Calculated properties

compound & symmetry & system & theory & remark & magnetic moment [μB/atom] & measured \\
\hline
MnRb$_{2}$Te$_{2}$ & #72 & -0.75% isotropic strain within the (001) plane & DFT (PBEsol) & - & 1.00 & - \\
FeGeSi & Fmmm & - & DFT-LDA & - & 0.00 & - \\
InNiAuMn & #216 & +2.25% [110]/[001] shear strain & vdW-DF & - & 1.00 & - \\
K2MgMnF6 & C2/m & - & HSE06 hybrid DFT & - & 0.50 & - \\
FeSb$_{2}$F$_{12}$ & #122 & - & r2SCAN meta-GGA & - & 0.27 & - \\
VCuBr2F & P2/m & at 5 GPa & r2SCAN meta-GGA & - & 0.60 & - \\
Ga$_{8}$Ru$_{4}$Gd & #139 & - & LDA (VWN) & - & 0.53 & - \\
EuSi$_{3}$ & #123 & - & DFT-LDA & - & 0.00 & - \\
PtCo$_{3}$Rh & #160 & +1.6% isotropic strain within the (0001) plane & DFT-LDA & - & 1.11 & - \\
TiWHf$_{2}$O$_{8}$ & #35 & under uniaxial strain of -3.6% in the [001] direction, other dimensions fixed & optB88-vdW & - & 0.14 & - \\
MoReSe4 & P-6m2 & - & rVV10 & - & 0.10 & - \\
TiTaO4 & Cmmm & - & DFT (PBE) & - & 0.12 & - \\
ZrHfSrEuO$_{6}$ & #216 & - & DFT (PBE) & - & 0.70 & - \\
Sr4FeV2O10 & I4/mmm & - & r2SCAN meta-GGA & - & 0.34 & - \\
CoPd & #166 & -2.25% isotropic strain within the (0001) plane & DFT (PBEsol) & not the ground state & 0.00 & unstrained CoPd (phase not stated): saturation moment per atom = 1.16 μB \\
MnFe2Ni9 & P4/mmm & +0.5% biaxial strain in the (001) plane & WC & - & 1.20 & - \\
TiCoCu2 & Pmmm & - & SCAN & doubtful & 0.09 & - \\
NbCr$_{3}$Ta$_{2}$C$_{6}$ & #47 & - & DFT-LDA & - & 0.40 & - \\
SbVTe$_{4}$ & #194 & - & optB86b-vdW & - & 0.18 & - \\
hexagonal perovskite NiRbCl$_{3}$ & - & - & rev-vdW-DF2+U & - & 0.40 & - \\
PdCoFe$_{2}$ & #123 & - & DFT (PBEsol) & - & 1.93 & - \\
TiBiFe2O6 & R3 & +4.5% biaxial strain in the (0001) plane, other dimensions held & DFT (PBEsol) & - & 0.01 & - \\
Ni$_{7}$Pt & #12 & - & DFT-LDA & - & 0.57 & - \\
AlRuLa$_{2}$O$_{6}$ & #123 & at 7.5 GPa & DFT (PBE) & doubtful & 0.00 & - \\